DFT results

Formula, Space group, System, Functional, Remark, Lowest optical phonon at the zone centre (negative if imaginary) [cm⁻¹]
Rh2CoPb, No. 139, -, GGA-PBEsol, -, 129.9
MoCo2Ni, No. 139, -, EAM (force field), doubtful: it relaxed to a cell whose proportions differ from the given one's by over 8%, 140.3
CaCoPdGe2, No. 119, -, PET-OMat-S (machine-learned potential), -, 102.5
NbCr6Ge6, P6/mmm, -, PET-OMat-S (machine-learned potential), -, 83.40
SrCu4Sn, No. 216, -, GGA-PBEsol, -, 102.2
Cr3Zn, No. 65, -, SevenNet-0 (machine-learned potential), -, 53.90
Mg4Au3Sb, I4/mmm, -, r²SCAN, -, 26.14
CrRh, Pmma, -, PET-OMat-S (machine-learned potential), -, 79.67
FePt5, No. 12, -, MEAM (force field), -, 86.72
BaPd2In5, No. 71, -, PET-OMat-S (machine-learned potential), -, 44.76
MgZrPdCd, No. 216, -, GGA-PBEsol, -, 89.20
RuPt2AgCu4, No. 166, -, SevenNet-0 (machine-learned potential), -, 70.15
Ge7S5Se2, No. 166, -, PET-OMat-S (machine-learned potential), -, -122.5
C4H10O, P1, at 1.5 GPa, r²SCAN+D3(BJ), -, 75.09
Ca2BiTaO6, No. 12, -, GGA-PBEsol, -, -63.59
SnHgSe2, No. 122, -, LDA, -, -26.48
fluorite AmO2, -, +0.75% equibiaxial strain in (001), r²SCAN, -, 335.3
C12H4F4Cl2O2, No. 2, at p = 1 GPa, rVV10, -, 44.97
In3GaS4Te2, No. 8, -, PET-OMat-S (machine-learned potential), -, 27.00
Mn2CoGe, No. 123, -, GGA-PBEsol, -, 189.6
C6N6O3, P21/c, -, rVV10, -, 22.39
Al2PAs, R-3m, -, GGA-PBEsol, -, 45.30
AgRh2CoAl4, R-3m, -, MACE-MPA-0 (machine-learned potential), -, 103.4
CuAlTe2, Pmn21, -, SG4, -, 39.77